Calculated properties

* AuAsO₄ (space group I4̄), (100) face, 6.0-Å-thick slab: r2SCAN+D3(BJ) specific surface energy 0.60 J/m2
* ferrous pyrophosphate (space group P2₁/c), (010) face, 4.9-Å-thick slab: HSE06 hybrid DFT specific surface energy 0.63 J/m2
* SrZnGa2Sn (space group Imm2), (100) surface, 8.9 Å film: GGA-PBEsol specific surface energy 0.67 J/m2
* scandium aluminum oxide Sc₆Al₂O (space group Fm3̄m), (111) face, 20.2-Å-thick slab: optPBE-vdW (remark: doubtful: it includes the strain energy of another functional's geometry) specific surface energy 1.41 J/m2